Cs5InTe4 (No. 111) by r2SCAN+rVV10 => mass density 3.17 g/cm³, cohesive energy 2.63 eV atom⁻¹
β′-As2Te3 (P21/m) by r2SCAN+D4 => mass density 6.11 g/cm³, decomposition energy (negative if stable) 17 meV atom⁻¹; vs expt.: As2Te3 (C2/m): density 6 g/cm³ (300 K)
CaYMnZrO6 (No. 9) by r2SCAN meta-GGA => mass density 5.01 g/cm³, decomposition energy (negative if stable) 76 meV atom⁻¹, cohesive energy 6.46 eV atom⁻¹
V4MnFe3 (P-4m2) by r2SCAN meta-GGA => mass density 7.05 g/cm³, decomposition energy (negative if stable) 138 meV atom⁻¹, cohesive energy 4.49 eV atom⁻¹, electronic density of states at the Fermi level N(EF) 0.89 per eV per atom
MgHfZn2 (No. 139) by r2SCAN meta-GGA => mass density 8.01 g/cm³, decomposition energy (negative if stable) 19 meV atom⁻¹, cohesive energy 2.95 eV atom⁻¹, electronic density of states at the Fermi level N(EF) 0.33 per eV per atom
Au2RuO5 (No. 74) by r2SCAN meta-GGA => mass density 8.34 g/cm³, decomposition energy (negative if stable) 42 meV atom⁻¹, cohesive energy 3.91 eV atom⁻¹
Y2ScNi2Bi5 (No. 6) by r2SCAN+rVV10 => mass density 9.00 g/cm³, decomposition energy (negative if stable) 24 meV atom⁻¹, cohesive energy 4.19 eV atom⁻¹, electronic density of states at the Fermi level N(EF) 0.07 per eV per atom
YPdSbO5 (P21/c), no spin by r2SCAN meta-GGA => mass density 6.65 g/cm³, cohesive energy 5.14 eV atom⁻¹
AsTeCl (Pnma) by r2SCAN+rVV10 => mass density 4.91 g/cm³, decomposition energy (negative if stable) 23 meV atom⁻¹, cohesive energy 2.68 eV atom⁻¹
Y2MgO4 (No. 227) by r2SCAN meta-GGA => mass density 4.41 g/cm³, decomposition energy (negative if stable) 189 meV atom⁻¹, cohesive energy 6.47 eV atom⁻¹
RaBa2HfO5 (No. 99) by r2SCAN meta-GGA => mass density 7.65 g/cm³, cohesive energy 6.11 eV atom⁻¹
SrZr2N2S2 (No. 38) by r2SCAN meta-GGA => mass density 4.38 g/cm³, cohesive energy 6.12 eV atom⁻¹
Mn2Rh3O7(OH) (P21/m) by r2SCAN meta-GGA => mass density 6.46 g/cm³, decomposition energy (negative if stable) 38 meV atom⁻¹, cohesive energy 4.74 eV atom⁻¹, electronic density of states at the Fermi level N(EF) 0.09 per eV per atom
Cu3NiO4 (P-1) by r2SCAN+U => mass density 6.62 g/cm³, decomposition energy (negative if stable) 47 meV atom⁻¹
ZnBe2Si3N6 (C2) by r2SCAN meta-GGA => mass density 3.89 g/cm³, decomposition energy (negative if stable) 62 meV atom⁻¹, cohesive energy 5.51 eV atom⁻¹
Cs3PrN2 (No. 113) by r2SCAN meta-GGA => mass density 2.62 g/cm³, decomposition energy (negative if stable) 100 meV atom⁻¹, electronic density of states at the Fermi level N(EF) 0.54 per eV per atom
NaAu3Al4 (No. 123) by r2SCAN meta-GGA => mass density 7.74 g/cm³, decomposition energy (negative if stable) 51 meV atom⁻¹, cohesive energy 3.61 eV atom⁻¹, electronic density of states at the Fermi level N(EF) 0.38 per eV per atom
Zr2Mo2Si (No. 12) by r2SCAN meta-GGA => mass density 7.56 g/cm³, decomposition energy (negative if stable) 159 meV atom⁻¹, cohesive energy 5.83 eV atom⁻¹, electronic density of states at the Fermi level N(EF) 0.71 per eV per atom
MgSi2CN2 (No. 9) by r2SCAN meta-GGA => mass density 3.17 g/cm³, decomposition energy (negative if stable) 79 meV atom⁻¹, cohesive energy 5.64 eV atom⁻¹
Zr3MoN5 (P63/mcm) by r2SCAN meta-GGA => mass density 7.26 g/cm³, decomposition energy (negative if stable) 240 meV atom⁻¹, cohesive energy 6.48 eV atom⁻¹, electronic density of states at the Fermi level N(EF) 0.28 per eV per atom
NiNb6S8 (No. 147) by r2SCAN+rVV10 => mass density 5.50 g/cm³, decomposition energy (negative if stable) 208 meV atom⁻¹, cohesive energy 5.71 eV atom⁻¹, electronic density of states at the Fermi level N(EF) 0.33 per eV per atom
GaTa3N6 (No. 141) by r2SCAN meta-GGA => mass density 9.35 g/cm³, decomposition energy (negative if stable) 173 meV atom⁻¹, cohesive energy 6.52 eV atom⁻¹
NaFeI4 (I-4) by r2SCAN+U+rVV10 => mass density 3.82 g/cm³, decomposition energy (negative if stable) 102 meV atom⁻¹
NbP2 (niobium diphosphide) (No. 14), no spin by r2SCAN+rVV10 => mass density 5.35 g/cm³, cohesive energy 5.21 eV atom⁻¹, electronic density of states at the Fermi level N(EF) 0.234 per eV per atom; vs expt.: NbP2 (C2/m): density 5.392 g/cm³ (X-ray)